According to ωB97X-D3(BJ), the transition state of the gas-phase protolysis WH2Cp2 + H2O2 → WH(OOH)Cp2 + H2 (singlet path) has a W-H distance (breaking bond) of 2.31 angstrom, a Mayer bond order of the breaking W–H bond of 0.31, a H-O distance (breaking bond) of 1.43 angstrom, a Mayer bond order of the breaking H–O bond of 0.19, a forming W–O bond length of 2.65 angstrom and a Mayer bond order of the incipient W···O bond of 0.33. At the ωB97X-D3(BJ) level, the gas-phase silylation WH2Cp2 + SiHCl3 → WH(SiCl3)Cp2 + H2 shows a reacting W-H bond length in reactant 1 of 1.70 angstrom, a first-reactant Mayer bond order for the W–H bond that undergoes reaction of 0.90, a W Hirshfeld charge (first reactant) of 0.17 e, a H–Si bond length (reacting bond, second reactant) of 1.47 angstrom and a second-reactant Mayer bond order for the H–Si bond that undergoes reaction of 0.94.